First-principles data

r²SCAN molecular dynamics predicts that the recoil ejection of HfCl from the surface of chlorinated monoclinic HfO2(-111), with 2.3 terminal Cl and 6.9 bridging Cl per nm² (kick along the outward normal to the group HfCl as a whole with ligands that it shared with its neighbours, which has 6 Hf-O, 1 Hf-Cl and 1 Cl-Hf bonds to the surface and whose Hf lies 2.88 Å below the highest atom, 1.31 nm² cell at 0 K, one trajectory after a recoil of 15.58 eV, the departing fragment being the kicked atoms with any ligands that hung on them, less any that have broken away) (remark: may be off, as the trajectory didn't conserve energy well) has a kinetic energy of the departing fragment along the normal (at 344.68 fs) of 1.54 eV and a kinetic energy of the departing fragment along the normal (at 392.68 fs) of 1.13 eV.
r²SCAN molecular dynamics gives the recoil ejection of SiI from the surface of (2×1)-reconstructed Si(100) surface with one H per dimer atom, of which 3.4 per nm² are then replaced with I (kick along the outward normal to the group SiI as a whole, which has 3 Si-Si bonds to the surface and whose Si lies 2.27 Å below the highest atom, 1.18 nm² cell at 0 K, one trajectory after a recoil of 31.27 eV, the departing fragment being the kicked atoms with any ligands that hung on them, less any that have broken away) a kinetic energy of the departing fragment along the normal (at 8.52 fs) of 30.29 eV, a kinetic energy of the departing fragment along the normal (at 17.23 fs) of 28.16 eV, a kinetic energy of the departing fragment along the normal (at 26.04 fs) of 25.91 eV, a kinetic energy of the departing fragment along the normal (at 34.98 fs) of 24.58 eV, a kinetic energy of the departing fragment along the normal (at 44.04 fs) of 23.51 eV and a kinetic energy of the departing fragment along the normal (at 53.25 fs) of 22.66 eV.